According to harmonic transition-state theory on optB88-vdW//rev-vdW-DF2, the reaction MoOF3* → MoOF2* + F* on Mo(111) (remark: the same calculation in rev-vdW-DF2 missed its lab check on barriers; no saddle was found on the path) has a log10 of the reverse rate constant in s⁻¹ at 300 °C, per site at unit coverages of 8.1.